With rev-vdW-DF2, we obtain for the band of the Si-O stretch of OH bonded to Si (one mode per cell) at the reacting site after the step B-O-H* + Hf(NMe2)4 → B-O-Hf(NMe2)3* + HNMe2 (earlier: BCl3 binds at O-H and loses Cl as HCl, then H2O replaces the grafted group's Cl with OH, releasing HCl (twice)) on low-cristobalite SiO2(101) (single-silanol coverage: 4.9 nm⁻²) (1.6 nm² cell) (remark: not checked against measurements; the product may have lower forms) an integrated IR absorption intensity per cell, polarised along the surface normal of 180 km/mol.